DFT results

Calculations on RbSmGaH₇ in P2₁/c with r2SCAN meta-GGA yield a volume of 14.0 Å³ per atom.